tetragonal lithium metaborate, Cl atom occupying an O lattice site
functional: r2SCAN with HSE06 band edges
transition level above valence band (+1/-1): 6.86 eV
transition level below conduction band (+1/-1): 2.35 eV

cubic cadmium(II) telluride, vacant Cd site next to a P atom occupying a Te lattice site
functional: HSE
remark: the host may rearrange around P_Te–v_Cd(-1); P_Te–v_Cd can rearrange into a lower defect
binding energy (positive if they attract) (P_Te(-1) + v_Cd(0) → P_Te–v_Cd(-1)): 0.30 eV

NaAlO2 in Pna21, (100) surface, ending in O over NaAl
functional: r²SCAN
surface energy: 1.44 J/m²

titanium(IV) oxide in P4₂/mnm, interstitial Ar (Arᵢ) diffusion, rutile, charge state 0
functional: r²SCAN
remark: In r2SCAN a form with the displaced host atom further from the guest, or the host further rearranged, lies up to 0.3 eV below the lowest compact form
migration barrier (along [0 0 1]): 0.91 eV
upper bound on the migration barrier (in all three dimensions): 1.25 eV